- MgCa5Ge2O2 (Imm2): SG4 atomic volume 19.6 Å³ per atom
- InAgZr2 (P4/mmm): PBEsol electron-phonon resistivity at 300 K 25.8 uOhm cm